| Crystal | System | Method | Remark | Final-state energy relative to the isolated neutral site and gas-phase H2 [eV] |
|---|---|---|---|---|
| near-interfacial oxygen vacancy in the HfO2/Si(001) system | 2.7 Å into the amorphous HfO2 from interface 1, the upper (001) face of Si against HfO2, total charge 0, reaction: the O vacancy + H2 → 2 H on its cations | RPBE | one path at one site in one model; the H2 is bound to the site; not checked against measurements | -1.00 |